{"compound": "Ti₄NbC₃N₂", "space_group": "R-3m", "method": "DFT (r2SCAN)", "ρph(300 K) along the best-conducting direction (r2SCAN, SOC-corrected where applicable) [μΩ cm]": 15.94}
{"compound": "NaCl-type ScS", "system": "spin-orbit: if heavy", "method": "DFT (r2SCAN)", "ρph(300 K) along the best-conducting direction (r2SCAN, SOC-corrected where applicable) [μΩ cm]": 31.75, "r2SCAN electrical resistivity anisotropy ratio (max/min, including any SOC correction)": 1.00, "r2SCAN Ziman electron-phonon resistivity at 77 K, SOC-corrected where applicable [μΩ cm]": 5.37, "d ln ρe-ph/dT at T = 300 K (r2SCAN, SOC-corrected where applicable) [% per K]": 0.358, "electron Drude lifetime τD at T = 300 K from r2SCAN, with spin–orbit correction if any [fs]": 3.4, "bare plasma frequency from the r2SCAN functional, after any correction for spin-orbit effects [eV]": 6.70}
{"compound": "ScCdIn₂", "space_group": "P4/mmm", "method": "DFT (r2SCAN)", "ρph(300 K) along the best-conducting direction (r2SCAN, SOC-corrected where applicable) [μΩ cm]": 9.29}
{"compound": "LiCu₂Si", "space_group": "Fm-3m", "method": "DFT (r2SCAN)", "ρph(300 K) along the best-conducting direction (r2SCAN, SOC-corrected where applicable) [μΩ cm]": 5.39}
{"compound": "TiNb5", "space_group": "C2/m", "system": "spin-orbit: if heavy", "method": "DFT (r2SCAN)", "ρph(300 K) along the best-conducting direction (r2SCAN, SOC-corrected where applicable) [μΩ cm]": 52.98, "r2SCAN electrical resistivity anisotropy ratio (max/min, including any SOC correction)": 1.39, "ρph(77 K) from Ziman's resistivity formula [μΩ cm]": 10.70, "d ln ρe-ph/dT at T = 300 K (r2SCAN, SOC-corrected where applicable) [% per K]": 0.355, "electron Drude lifetime τD at T = 300 K from r2SCAN, with spin–orbit correction if any [fs]": 2.7, "bare plasma frequency from the r2SCAN functional, after any correction for spin-orbit effects [eV]": 5.40}
{"compound": "ScNi₂Si₂", "space_group": "I4/mmm", "method": "DFT (r2SCAN)", "ρph(300 K) along the best-conducting direction (r2SCAN, SOC-corrected where applicable) [μΩ cm]": 11.01}
{"compound": "Zr₈N₅", "space_group": "P-4m2", "method": "DFT (r2SCAN)", "ρph(300 K) along the best-conducting direction (r2SCAN, SOC-corrected where applicable) [μΩ cm]": 37.93}
{"compound": "L21 ScCu₂Ga", "method": "DFT (r2SCAN)", "ρph(300 K) along the best-conducting direction (r2SCAN, SOC-corrected where applicable) [μΩ cm]": 17.49}